Formula & Case & Functional & Remark & Initial-state In 1s binding-energy shift (relative to its element's mean in the defect-free film) [eV] & Initial-state In 1s binding-energy shift (relative to the same atom without the defect) [eV] \\
\hline
underdense amorphous InGaZnO$_4$ of density 5.53 g/cm³ & In atom (bonded to 6 O; to 5 O without the defect; 3.97 Å from the defect) at an O vacancy (charge 0; the missing O was bonded to 2 In and 2 Zn; nearest metals In at 1.6 Å, In at 1.9 Å, Zn at 2.4 Å, Zn at 3.1 Å and Ga at 3.6 Å) & r²SCAN & not checked against measurements; a learned potential made the glass; with the core hole its sign may differ & 0.83 & 0.05 \\